With rev-vdW-DF2, we obtain for Zn8AuSb16F63 (Cm) a ρ of 4.89 g/cm^3 and an E_compound − E_competing phases of 39 meV atom⁻¹.

Calculations on La3Sc2Ga3O12 (Ia-3d) with r²SCAN yield a ρ of 5.67 g/cm^3, an E_compound − E_competing phases of -36 meV atom⁻¹ and an atomisation energy per atom of 6.35 eV/atom.

With r²SCAN, we obtain for Ba6Zn6Ge6O23(O2) (P1) a ρ of 5.08 g/cm^3, an E_compound − E_competing phases of 37 meV atom⁻¹ and an atomisation energy per atom of 4.87 eV/atom.

With r²SCAN+rVV10, we obtain for orthorhombic Al8O7Cl8 (Pmm2) a ρ of 2.90 g/cm^3, an E_compound − E_competing phases of 74 meV atom⁻¹ and an atomisation energy per atom of 5.12 eV/atom.

With r²SCAN, we obtain for triclinic Sb3AsS4Br3Cl (P1) a ρ of 4.09 g/cm^3, an E_compound − E_competing phases of 15 meV atom⁻¹ and an atomisation energy per atom of 2.78 eV/atom.

With r²SCAN+rVV10, we obtain for Y2GaS (Cmcm) a ρ of 5.22 g/cm^3, an E_compound − E_competing phases of 2 meV atom⁻¹, an atomisation energy per atom of 5.26 eV/atom and a DOS at the Fermi level of 0.38 per eV per atom.

With r²SCAN, we obtain for hcp Cu (P63/mmc) (nonmagnetic calculation) a ρ of 9.24 g/cm^3, an atomisation energy per atom of 3.88 eV/atom and a DOS at the Fermi level of 0.312 per eV per atom. Measurements on Cu (Fm-3m) find a cohesive energy of 3.5 eV per atom (0 K). Measurements on Cu (fc cubic, Fm-3m) find a density of 8.96 g/cm³ (293 K).

With r²SCAN, we obtain for monoclinic Nd2Sc13Hf15N30 (C2/m) a ρ of 9.32 g/cm^3 and an E_compound − E_competing phases of 33 meV atom⁻¹.

Calculations on tetragonal KTh2O2 (I4/mmm) with r²SCAN+rVV10 yield a ρ of 5.81 g/cm^3, an E_compound − E_competing phases of 545 meV atom⁻¹, an atomisation energy per atom of 5.87 eV/atom and a DOS at the Fermi level of 0.70 per eV per atom.

With r²SCAN+rVV10, we obtain for Pt3Rh4Se11S2 (P3) a ρ of 8.13 g/cm^3, an atomisation energy per atom of 4.32 eV/atom and a DOS at the Fermi level of 0.331 per eV per atom.

With r²SCAN, we obtain for CrSi2 (I4/mmm) a ρ of 5.16 g/cm^3, an E_compound − E_competing phases of -123 meV atom⁻¹, an atomisation energy per atom of 4.54 eV/atom and a DOS at the Fermi level of 0.05 per eV per atom. As measured, CrSi2 (C40, P6222) has a density of 5 g/cm³ (pycnometry).

Calculations on orthorhombic NiAlO(AsO4) (Pnma) with r²SCAN+U yield a ρ of 4.64 g/cm^3 and an E_compound − E_competing phases of 26 meV atom⁻¹.

With r²SCAN+U, we obtain for monoclinic LuBi3O6 (P21/m) a ρ of 8.89 g/cm^3 and an E_compound − E_competing phases of 79 meV atom⁻¹.

Calculations on monoclinic MnAuTe4 (P2/m) with PBEsol yield a ρ of 8.28 g/cm^3, an E_compound − E_competing phases of 31 meV atom⁻¹ and a DOS at the Fermi level of 0.56 per eV per atom.

With r²SCAN, we obtain for monoclinic TaWB2 (C2/m) a ρ of 14.91 g/cm^3, an E_compound − E_competing phases of 11 meV atom⁻¹, an atomisation energy per atom of 7.71 eV/atom and a DOS at the Fermi level of 0.38 per eV per atom.

Calculations on orthorhombic AcSCl (Pnma) with r²SCAN+rVV10 yield a ρ of 6.05 g/cm^3 and an atomisation energy per atom of 5.48 eV/atom.

With r²SCAN, we obtain for monoclinic Al17P18H3 (Cm) a ρ of 2.26 g/cm^3, an E_compound − E_competing phases of 29 meV atom⁻¹ and an atomisation energy per atom of 4.04 eV/atom.

Calculations on α-YSF (P4/nmm) with r²SCAN yield a ρ of 4.78 g/cm^3, an E_compound − E_competing phases of -17 meV atom⁻¹ and an atomisation energy per atom of 6.00 eV/atom. Experimentally, it has a density of 4.79 g/cm³ (tetragonal PbFCl type, X-ray density).

Calculations on orthorhombic LiBa4BiTe3 (Pnma) with r²SCAN+rVV10 yield a ρ of 5.29 g/cm^3, an E_compound − E_competing phases of 31 meV atom⁻¹ and an atomisation energy per atom of 4.00 eV/atom.

With r²SCAN+rVV10, we obtain for HgInP2 (P-4m2) a ρ of 6.28 g/cm^3, an E_compound − E_competing phases of 242 meV atom⁻¹, an atomisation energy per atom of 2.55 eV/atom and a DOS at the Fermi level of 0.45 per eV per atom.

With r²SCANh, we obtain for tetragonal Na4RuIr3Ge4 (P-42m) a ρ of 7.50 g/cm^3 and an E_compound − E_competing phases of 13 meV atom⁻¹.

Calculations on BaSrTiO4 (P4/nmm) with r²SCAN yield a ρ of 5.53 g/cm^3, an E_compound − E_competing phases of 13 meV atom⁻¹ and an atomisation energy per atom of 6.13 eV/atom.

With r²SCAN+U, we obtain for rhombohedral Li2CrO4 (R-3) a ρ of 2.48 g/cm^3 and an E_compound − E_competing phases of -95 meV atom⁻¹. Experiment gives it a density of 2.426 g/cm³ (phenacite structure).

Calculations on tetragonal MnAuHg (I4mm) with r²SCAN yield a ρ of 13.77 g/cm^3, an E_compound − E_competing phases of 114 meV atom⁻¹, an atomisation energy per atom of 2.48 eV/atom and a DOS at the Fermi level of 0.24 per eV per atom.

With r²SCAN, we obtain for orthorhombic MgCdAs4 (F222) a ρ of 4.87 g/cm^3, an E_compound − E_competing phases of 25 meV atom⁻¹ and an atomisation energy per atom of 2.66 eV/atom.

Calculations on monoclinic Cs2AuH2 (P21/m) with r²SCAN+rVV10 yield a ρ of 5.01 g/cm^3, an E_compound − E_competing phases of 44 meV atom⁻¹ and an atomisation energy per atom of 2.28 eV/atom.

With r²SCAN, we obtain for rhombohedral Zr3PS4 (R-3m) a ρ of 4.01 g/cm^3, an E_compound − E_competing phases of 123 meV atom⁻¹, an atomisation energy per atom of 5.65 eV/atom and a DOS at the Fermi level of 0.32 per eV per atom.

Calculations on tetragonal Cu16ZnGa6SnB8S32 (P-4) with r²SCANh yield a ρ of 4.32 g/cm^3.

With r²SCAN+rVV10, we obtain for orthorhombic CrSbSe3 (Pnma) a ρ of 5.80 g/cm^3, an E_compound − E_competing phases of -24 meV atom⁻¹ and an atomisation energy per atom of 3.52 eV/atom.

With PBEsol, we obtain for cubic Al2Hf2O7 (Fd-3m) a ρ of 7.97 g/cm^3 and an E_compound − E_competing phases of 180 meV atom⁻¹.

Calculations on monoclinic W2Mo3O15 (P21) (nonmagnetic calculation) with r²SCAN+U+rVV10 yield a ρ of 5.61 g/cm^3.

With r²SCAN, we obtain for tetragonal Ba2BiO4 (I4/mmm) a ρ of 7.02 g/cm^3, an E_compound − E_competing phases of 6 meV atom⁻¹ and a DOS at the Fermi level of 0.11 per eV per atom.